Rb4OSe (space group P4/mmm); PBEsol; lowest ω_opt(Γ) (< 0 if imaginary) 28.10 cm-1
Ba₂HfS₂Se₂ (space group I4/mmm, no. 139); HSE06; lowest ω_opt(Γ) (< 0 if imaginary) 57.54 cm-1
FePt₂Hg (space group P4/mmm, no. 123), on the lattice of FePt2Zn; PBEsol; lowest ω_opt(Γ) (< 0 if imaginary) 100.8 cm-1
In₂Al₂N₃P (space group Cm, no. 8), +1.5% uniaxial strain along [001], other dimensions held; PBEsol; lowest ω_opt(Γ) (< 0 if imaginary) 85.90 cm-1
MnLi5 (space group Cmmm), on the lattice of MnPt5; PBEsol; lowest ω_opt(Γ) (< 0 if imaginary) 177.6 cm-1
PtNi2Ge3 (space group P4/mmm); BEEF-vdW; lowest ω_opt(Γ) (< 0 if imaginary) 26.36 cm-1
Mg₂CdZnO₄ (space group P-4m2, no. 115), +1% uniaxial strain along [001]; r2SCAN; lowest ω_opt(Γ) (< 0 if imaginary) 77.75 cm-1; average electronic part of the relative permittivity 3.696; n_∞ (orientational average) 1.923
TiCoCuAl (space group Pmmm, no. 47); EAM (force field) (remark: doubtful: it relaxed to a cell whose proportions differ from the given one's by over 8%); lowest ω_opt(Γ) (< 0 if imaginary) -68.23 cm-1
MgCd2S2Se (space group Imm2), at 3 GPa; HSE06; lowest ω_opt(Γ) (< 0 if imaginary) 48.66 cm-1
Hg6S2SeTe3 (space group P3m1); Stillinger-Weber (force field); lowest ω_opt(Γ) (< 0 if imaginary) 20.18 cm-1
MgSiF₆ (magnesium fluosilicate) (space group R-3, no. 148); AM05; lowest ω_opt(Γ) (< 0 if imaginary) 59.27 cm-1
Sc₂HfInC (space group P4/mmm, no. 123); PBEsol; lowest ω_opt(Γ) (< 0 if imaginary) 123.4 cm-1; phonon-limited basal-plane resistivity at 300 K 27.08 μΩ-cm; ρ_ph(300 K) along c 20.89 μΩ-cm; EPC constant λ 0.194; electron mean free path at 300 K 8.890 nm